According to r2SCANh, ZnAlPS (R3m) has a theoretical band gap of 3.08 eV.